Calculated properties

crystal; space group; system; theory; remark; result
ordered ZrPtSi₀.₅Ge₁.₅; Pm; -; PBE; -; calculated E_g 0.00 eV
NiCoO₂; R-3m; Bi_{Co}, 1 in every 7 substituted; LDA; doubtful: it includes the strain energy of another functional's geometry; energy of substitution 3.54 eV
In3GaAs2Sb2; Pmm2; -; PET-MAD-S 1.6 (machine-learned potential); -; ΔH_f -0.28 eV atom⁻¹
Cd₃S₂Se; P3m1; Br_{Se} (site 1 of 2), 1 in every 6 substituted; r2SCAN; -; energy of substitution 0.77 eV
(0001)-oriented layered hexagonal AlN surface; -; 8.4 Å thick layer; LDA; doubtful: it includes the strain energy of another functional's geometry; specific surface energy 1.18 J m-2
(10-11)-oriented Ba₂P surface; R-3m; 3.9 Å thick layer; WC; -; workfunction 2.29 eV
InTiF4; P-43m; (110) surface, 7.2 Å film; PBEsol; -; E_vac − E_VBM 3.01 eV
CaRh₂; Fd-3m; -; r²SCAN+rVV10; -; density of states N(E) averaged over approximately E_F ± 0.4 eV 0.894 states/eV per atom